Simulation summary

gaseous BCl2(NC4H8)⁻, doublet, anion of: dichloro(pyrrolidino)borane; ωB97X-D3(BJ) (remark: the ion is at best metastable); B-Cl distance (center to ligand) 1.873 Å; B-N distance 1.474 Å; Cl-B-Cl angle 111 degrees; Cl-B-N angle 113 degrees
metathesis reaction B(CH3)3 + SiCl(CH3)3 → BCl(CH3)2 + Si(CH3)4 in the gas phase; ωB97X-D3(BJ); B-Cl distance (new bond in the first product) 1.78 Å; B-Cl Mayer bond order (new bond in the first product) 1.27; Hirshfeld charge on the B in the first product 0.20 e; Si-C distance (new bond in the second product) 1.88 Å; Si-C Mayer bond order (new bond in the second product) 1.12; Hirshfeld charge on the Si in the second product 0.39 e